monoclinic Sc$_{10}$BC in No. 12; PET-MAD-S 1.6 (machine-learned potential); B$_{0}$: 56 GPa
trigonal InGeS$_{3}$ in No. 162; PBEsol+D3(BJ); B$_{0}$: 42 GPa
monoclinic Al$_{4}$Te$_{3}$SSe$_{2}$ in No. 8; DFT-r2SCAN; B$_{0}$: 25 GPa
orthorhombic Ti$_{6}$Ir$_{5}$ in No. 65; PET-OMat-S (machine-learned potential); B$_{0}$: 193 GPa
tetragonal CdHgZn$_{2}$S$_{4}$ in No. 82; DFT-PBEsol; B$_{0}$: 69 GPa
tetragonal Zr$_{2}$Ni$_{2}$Au in No. 127; DFT-PBEsol; B$_{0}$: 167 GPa
hexagonal Hf$_{3}$GaN$_{2}$ in No. 194; DFT-PBEsol; B$_{0}$: 198 GPa
monoclinic Ta$_{4}$W$_{4}$Mo$_{3}$ in No. 12; DFT-PBEsol; B$_{0}$: 271 GPa
Cd2Si2SbPAs2 in C2; DFT-r2SCAN; B$_{0}$: 67 GPa
tetragonal La$_{2}$Ni$_{3}$AlGe$_{4}$ in No. 115; DFT-PBEsol; B$_{0}$: 116 GPa
In3GaP2Sb2 in Amm2; DFT-PBEsol; B$_{0}$: 55 GPa
cubic Ta$_{7}$Ag in No. 229; EAM (force field); B$_{0}$: 168 GPa